1. boron nitride (space group F-43m), point defect H_i, μ_tot(q = +1) = 0 μB, μ_tot(q = 0) = 1 μB: DD-r²SCAN (remark: such values missed their lab check) ΔE_rel at q = +1, initial geometry q = 0 0.85 eV, Huang–Rhys factor on the q = +1 potential energy surface, starting from the q = 0 structure 8.3, effective phonon energy ħΩ in charge state +1, along the +1/0 configuration coordinate 94 meV, ΔE_rel at q = 0, initial geometry q = +1 1.03 eV, Huang–Rhys factor on the q = 0 potential energy surface, starting from the q = +1 structure 8.9, effective phonon energy ħΩ in charge state 0, along the +1/0 configuration coordinate 111 meV
2. extra Ge atom in OSG (SiCOH) in which one quarter of the bridges are CH2, total cell charge +1, mean over cells of the lowest-energy site: DFT-r2SCAN (remark: the glass is a bond-switching model) Ge Bader charge 0.77 e, total spin moment of the cell 1 μ_B
3. phosphorus interstitial in amorphous Ru50Ti50, initial guess: largest voids, structure relaxed, mean across sites: DFT-r2SCAN (remark: a learned potential made the glass) Bader partial charge of phosphorus at the transition state of the lowest-activation-energy hop -1.11 e, VB(P) at the TS of the lowest-Ea hop 16.9 Å3, P magnetic moment at the saddle point of the easiest hop 0 μ_B, closest-atom distance from P at the transition state of the lowest-barrier diffusion hop 2.28 angstrom
4. an interstitial N2 molecule in amorphous In-Ga-Zn oxide (In:Ga:Zn = 4:1:1), mean over sites beside voids: HSE06 + transition-state theory with r²SCAN prefactors (remark: a learned potential made the glass; not checked against measurements; a lower hop is often missed; one hop doesn't show how mobile it is) log10 of the lowest-barrier hop rate per second for N2 migration, charge 0, at 100 °C -13.5, log10 of the lowest-barrier hop rate per second for N2 migration, charge 0, at 250 °C -6.1, log10 of the lowest-barrier hop rate per second for N2 migration, charge 0, at 400 °C -1.9
5. C_O in a stack of (001)-oriented m-HfO2 between (111)-oriented TiN electrodes, interface #1, 1.4 Å from the electrode's outermost atomic layer, first shell of 2 Hf and 1 Ti, 6.3×10¹³/cm²: DFT-r2SCAN (remark: one site in one model; the defect moves or rebonds away from this site; not checked against measurements) E^f(EF = EF,electrode) with atomic chemical potentials μ from graphite and molecular O2 4.83 eV
6. amorphous indium-zinc oxide (2:1 In:Zn), O atom (bonded to 3 In; 3.64 Å from the defect) at interstitial H (charge +1; as a hydroxyl; nearest metals Zn at 2.4 Å, In at 2.6 Å, In at 2.8 Å, In at 2.8 Å and In at 3.4 Å): DFT-r2SCAN (remark: such values missed their lab check; a learned potential made the glass; includes a lasting rearrangement of the glass) ¹⁷O quadrupolar coupling constant C_Q 4.64 MHz, ηQ 0.70
7. Sn substituting for Al at the Σ3 (111)[1-10] symmetric tilt grain boundary in CsCl-type RuAl, 1.62 solute atoms per nm²: DFT-PBEsol (remark: not checked against measurements) segregation energy at the most favourable site relative to the corresponding bulk RuAl site, negative if bound -0.28 eV
8. amorphous oxide with a metal composition of In:Ga:Zn = 3:1:2, O atom (bonded to 3 In and 1 Zn; 3.89 Å from the defect) at interstitial H (charge -1; as H on metal; nearest metals Zn at 1.7 Å, In at 1.8 Å, In at 2.8 Å, In at 2.8 Å and Ga at 3.4 Å): DFT-r2SCAN (remark: such values missed their lab check; a learned potential made the glass; usually not the lowest form at this charge) ¹⁷O quadrupolar coupling constant C_Q -2.14 MHz, ηQ 0.70
9. zinc oxide, (Ag_Zn + Sn_Zn) complex, charge +1, atom: O with 2 Zn at 1.94 Å, 1 Sn at 2.11 Å and 1 Ag at 2.28 Å, 2.1 Å from the defect: HSE06 ΔSCF on r²SCAN geometries (remark: such values missed their lab check) change in oxygen 1s binding energy from its perfect-crystal value 0.26 eV
10. the reaction RuCp2* + H* → Ru(Cp)* + CpH* on Ru(10-15): harmonic transition-state theory on RPBE//rev-vdW-DF2 (remark: an adsorbate's ring lies on the surface, and has nearly left its metal; only an estimate, as no saddle converged) log₁₀(k_−1/s⁻¹), reverse step, per site with θ = 1 for each reacting adsorbate, T = 300 °C -10.4
11. HfO2 in the tetragonal P42/nmc phase with 1.56% anion-site C substitution and compensating vacancies on 1.56% of the O sites, Hf32CO62 cell at its equilibrium lattice parameters: DFT (LDA) (remark: not checked against measurements; the cell is held, and may deform if free) orientationally averaged ε∞ 5.36
12. amorphous oxide with a metal composition of In:Ga:Zn = 4:2:3, O atom (bonded to 1 In, 1 Ga and 1 Zn; 3.29 Å from the defect) at an O vacancy (charge 0; the missing O was bonded to 2 In and 1 Zn; nearest metals In at 1.8 Å, Zn at 2.0 Å, In at 2.1 Å, In at 3.5 Å and Ga at 3.5 Å): HSE06 on r²SCAN geometries (remark: such values missed their lab check; a learned potential made the glass; the sign means little, as η is near 1) ¹⁷O quadrupolar coupling constant C_Q 4.43 MHz
13. the aqueous oxidation of the Ge-Ge bond of GeH(GeH3)2-GeH3 (a cluster model of germanium) by H2O2 with HCl, 3 further explicit waters, etchant at 1 mol/L, its parts already together, one-step oxidation: ωB97M-V/SMD//B3LYP-D4 (remark: this method missed its lab check) ΔG of the reactant complex vs. separated reactants (25 °C) 29.3 kJ/mol, Gibbs free energy of the product complex relative to the separated reactants at 25 °C -337.1 kJ/mol
14. splitting of the silicon model compound Si(OH)3-SiH2SiH3 at the Si-Si bond by the OH⁻ anion in water, with 3 extra explicit water molecules and 1 M etchant, via an associative route: ωB97M-V/SMD//B3LYP-D4 (remark: this method missed its lab check) ΔG‡ component at 25 °C from the electronic energy in vacuum 24.4 kJ/mol, continuum solvation correction ΔΔG_solv to the free-energy barrier at 25 °C 21.3 kJ/mol, zero-point component ΔE_ZPE of the Gibbs activation energy at 25 °C -3.3 kJ/mol, thermal enthalpy term ΔH‡_therm of the Gibbs energy of activation at 25 °C -2.4 kJ/mol, −TΔS‡ at 25 °C 6.5 kJ/mol
15. gallium arsenide, (O_As + Se_As) complex, charge +1, spin 1/2, about Cs symmetry, nucleus: O with 3 Ga at 2.01 to 2.02 Å, part of the defect, 2.98 Å from the atom with the most spin: DFT-HSE06 (remark: this charge is never the stable one) isotropic part of the ¹⁷O hyperfine tensor -99.6 MHz, ¹⁷O dipolar hyperfine coupling T (A∥ = a_iso + 2T) -7.35 MHz, ¹⁷O NQCC 6.96 MHz, quadrupolar asymmetry parameter ηQ 0.01, atomic spin population (Voronoi partitioning) 0.083 electrons, site-projected net spin of s character (PAW sphere) 0.011 electrons
16. NH2/NH-terminated β-Si3N4(0001) (6.0 NH2/nm², 6.0 NH/nm²), etch step (*N)2(*NH)SiF + HF(g) → (*N)2SiF2···*NH2 (HF adding across the Si-N back bond (to *NH); biaxially strained by -4%), computational cell spanning 1.38 nm² in the surface plane: HSE06-D3(BJ)//r²SCAN+rVV10 with a CCSD(T) cluster correction (remark: r2SCAN+rVV10 missed its lab check on barriers; a lower path may exist) intrinsic activation barrier (referenced to the adsorbed reactants) 1.98 eV